Computed values

* glassy SiO2 of low density, one H2O molecule, guest stationary in the most stable position of one cell, its centre 2.45 Å from the nearest atom of the empty glass, nearest guest–host pair H–O at 2.06 Å: r2SCAN+rVV10 (remark: the glass is a bond-switching model) 7th highest harmonic eigenfrequency of the guest with the glass immobilised 250 cm⁻¹, 8th highest harmonic eigenfrequency of the guest with the glass immobilised 230 cm⁻¹, 9th highest harmonic eigenfrequency of the guest with the glass immobilised 190 cm⁻¹